Simulation summary

According to PBEsol ΔSCF on HSE06 geometries, an added O atom (bonded to 2 Si at 1.62 to 1.65 Å with an angle of 131°; 0.1 Å into the Si from the interface) at interstitial O (charge 0; 0.1 Å into the Si from the interface) in a stack of SiO2 on Si(001) under 1.5% biaxial compression (remark: atoms' shifts narrowly missed their lab check; one small model of the interface; includes this model's interface dipole) has a core-level O 1s binding-energy shift (relative to the mean line inside the amorphous SiO2 without the defect) of -1.07 eV, an initial-state part of the O 1s shift (relative to the mean line inside the amorphous SiO2 without the defect) of 0.01 eV and a final-state (screening) part of the O 1s shift (relative to the mean line inside the amorphous SiO2 without the defect) of -1.08 eV.

At the LAK with a full core hole on r²SCAN geometries level, a hydroxyl's O at interstitial H (charge +1) in indium gallium oxide (amorphous, 1 In per 5 Ga) (remark: such values missed their lab check; a learned potential made the glass; some sites include a lasting rearrangement of the glass) shows a shift of the centroid of the O K-edge absorption (relative to the same atom without the defect, mean over the 9 sites where it's bonded to 1 In and 1 Ga) of 0.97 eV and a shift of the centroid of the O K-edge absorption (relative to the same atom without the defect, mean over the 4 sites where it's bonded to 1 In and 2 Ga) of 0.85 eV.

At the DFT (r2SCAN) level, an ordered alloy with Ti on 1 of 16 Mo sites in Mo (Im-3m) (neutral Mo15Ti cell of symmetry Pm-3m, in tension along [100], other stresses relaxed) shows a volume change (at 15% tensile strain) of 6.0 % and a volume change (at 17.5% tensile strain) of 6.2 %.

According to LC-ωPBE-D3(BJ)/SMD//B3LYP-D4, acid-assisted Si–F hydrolysis of Si(OH)3-F in water (acid: H3O⁺) (no further explicit waters, etchant at 1 mol/L, associative path) (remark: this method missed its lab check; with so few waters the barrier may be far off) has a Gibbs energy barrier at 25 °C (largest rise from the reactants or any minimum reached first) of 136.3 kJ/mol and a log10 of the Eyring rate per bond in s⁻¹ (25 °C, 1 mol/L of etchant) of -11.1.